Computed values

Within r²SCAN+rVV10 with HSE06 band edges, Ce<sub>Mo</sub> in 3R-MoS<sub>2</sub> [R3m] (at the chemical-potential limit giving the lowest formation energy, Δμ(Ce) = -6.04 eV, Δμ(Mo) = -2.77 eV (elemental references)) (remark: a lower state may be missing; the defect may not keep this charge in a larger cell; not checked against measurements) is found to have a formation energy at the VBM for charge state +1 of 4.99 eV.
Interstitial Pd in alpha-quartz GeO2 [P3121] (in the growth that favours it most, with chemical potentials relative to the elements of 0 eV for Pd) was studied in r²SCAN with HSE06 band edges (remark: a lower state may be missing; an unsure finite-size correction; not checked against measurements), where its formation energy at the VBM for charge state +4 equals -3.45 eV, its formation energy at the VBM for charge state +3 equals -3.82 eV and its formation energy at the VBM for charge state +2 equals -2.75 eV.
Within r²SCAN+rVV10 with HSE06 band edges, Co<sub>As</sub> in monoclinic As<sub>2</sub>Te<sub>3</sub> (Wyckoff position 4i, 6-fold coordinated by Te at 2.88 Å on average, chemical potentials chosen to minimize the formation energy, μ_Co = -1.19 eV and μ_As = -0.02 eV referenced to the elements) (remark: not checked against measurements) is found to have a formation energy at the VBM for charge state 0 of 1.03 eV, a formation energy at the VBM for charge state -1 of 1.81 eV and a midgap formation energy of 1.03 eV.
Within r²SCAN with HSE06 band edges, Ta<sub>Al</sub> in Al<sub>8</sub>SbAs<sub>7</sub> [F-43m] (site 16e of an ordered alloy, 4 As neighbours, ⟨d⟩ = 2.48 Å, most favourable growth regime, elemental-referenced chemical potentials of -0.38 eV (Ta) and -0.37 eV (Al)) (remark: the defect may not keep this charge in a larger cell; not checked against measurements) is found to have a formation energy at the VBM for charge state -1 of 4.69 eV.
Within r²SCAN with HSE06 band edges, interstitial Ru in zinc-blende ZnS [F-43m] (in the growth that favours it most, with chemical potentials relative to the elements of 0 eV for Ru) (remark: a lower state may be missing; not checked against measurements) is found to have a formation energy at the VBM for charge state +2 of 0.76 eV, a formation energy at the VBM for charge state +1 of 2.08 eV, a formation energy at the VBM for charge state 0 of 4.17 eV, a formation energy at the VBM for charge state -1 of 7.29 eV, a formation energy at the VBM for charge state -2 of 10.61 eV and a midgap formation energy of 3.77 eV.
Within r²SCAN with HSE06 band edges + a polaron self-interaction correction, Ba on Al's site in GaAl3P4 [P-43m] (an ordered alloy, in the growth that favours it most, with chemical potentials relative to the elements of -2.41 eV for Ba and -1.19 eV for Al) (remark: not converged with the cell's size; not checked against measurements) is found to have a formation energy at the VBM for charge state 0 of 4.03 eV and a midgap formation energy of 4.03 eV.
Within hybrid DFT (HSE06), P<sub>i</sub> in MgZnSe<sub>2</sub> [P-4m2] (ordered alloy, chemical potentials referenced to the elemental phases) (remark: a lower state may be missing; the guest may have taken a host atom's site; not checked against measurements) is found to have a formation energy at the VBM for charge state +3 of 0.65 eV.
Br<sub>O</sub> in WO<sub>3</sub> [P2<sub>1</sub>/c] (Wyckoff 4e, CN = 2 (W), ⟨d⟩ = 1.97 Å, best-case growth for incorporation, μ − μ(element) = -1.08 eV for Br and -2.3 eV for O) was studied in r²SCAN with HSE06 band edges (remark: an unsure finite-size correction; not checked against measurements), where its formation energy at the VBM for charge state +5 equals -5.50 eV.